Computed values

LDA predicts that As4GePb2Sn (I-4, No. 82) has a lowest zone-center optical phonon frequency (negative if imaginary) of 30.05 cm⁻¹.
PBEsol predicts that AgNi2V (P4/mmm, No. 123) has a lowest zone-center optical phonon frequency (negative if imaginary) of 110.7 cm⁻¹.
r2SCAN gives Cd2Mg2Se5Zn (R3m, No. 160) a lowest zone-center optical phonon frequency (negative if imaginary) of 27.17 cm⁻¹.
LDA gives MgNi2Sb (Fm-3m, No. 225) a lowest zone-center optical phonon frequency (negative if imaginary) of 106.1 cm⁻¹.
r2SCAN predicts that FeGe3Ni4 (P4/mmm, No. 123) has a lowest zone-center optical phonon frequency (negative if imaginary) of 42.55 cm⁻¹.
r2SCAN gives barium yttrium oxide (BaY2O4) (Fd-3m, No. 227) a lowest zone-center optical phonon frequency (negative if imaginary) of 111.0 cm⁻¹, an isotropic average of the lattice thermal conductivity tensor at 300 K of 9.139 W/(m·K) and an orientation-averaged phonon thermal conductivity at 300 K for isotopically pure material of 9.158 W/(m·K). Measurements on BaY2O4 (orthorhombic, Pnma) find a thermal conductivity of 3.1 W/(m K) (298 K).
HSE06 predicts that CsKO2Pd (C2/m, No. 12) has a lowest zone-center optical phonon frequency (negative if imaginary) of 50.35 cm⁻¹.
PBEsol gives B7N5P2 (I-4m2, No. 119) a lowest zone-center optical phonon frequency (negative if imaginary) of 210.7 cm⁻¹.